First-principles data

Crystal & Symmetry & Case & Theory & Remark & Result \\
\hline
InMnI3 & C2/m & - & HSE12 & not the ground state & max. atomic spin moment ms 4.589 Bohr magnetons \\
KNp2Se6 & Immm & Ba replacing K (BaK), on 1 of 4 sublattice sites & GAM & - & D(E) averaged from about 0.4 eV below to about 0.4 eV above EF 1.088 states/eV per atom; spin polarization ratio near the Fermi energy 91.49 %; max. atomic spin moment ms 3.678 Bohr magnetons \\